LiPd (No. 166) was studied in PBEsol, where its E_f equals -0.39 eV/atom.